a-InGaZnO$_4$ obtained at a quenching rate of 270 K ps⁻¹, O atom (neighbours In at 2.06 Å (which has 4 O), In at 2.09 Å (6 O), Zn at 2.14 Å (5 O); 3.47 Å from the defect) at an O vacancy holding one H (charge 0; as H on metal; the missing O was bonded to 1 In, 1 Ga and 1 Zn; nearest metals Zn at 1.7 Å, In at 2.1 Å, Ga at 2.5 Å, Zn at 3.2 Å and Zn at 3.5 Å) by r2SCAN (remark: a learned potential made the glass; this form is never the stable one in HSE06) => s-orbital spin population in the atom's PAW sphere 0.007 electrons, p-orbital spin population in the atom's PAW sphere 0.118 electrons
α-cristobalite SiO2(101) with 4.9 single silanols per nm², etch step (*O)2SiF2 + COF2(g) → (*O)SiF3 + *OCOF (COF2 breaking the Si-O back bond; once the site has reacted with 1 HF), 1.63 nm² cell by HSE06-D3(BJ)//r²SCAN+rVV10 => calculated energy gap E$_g$ of the thin slab with its surface states prior to the reaction 7.72 eV, position of the slab's highest filled level prior to reaction, with the vacuum level set to zero -9.14 eV, LUMO level of the slab before the etch step (E$_{vac}$ = 0) -1.41 eV, calculated HOMO–LUMO gap of the thin slab at the transition state, including surface states 7.70 eV, calculated E$_{gap}$ (thin slab, incl. surface states, products adsorbed) 7.57 eV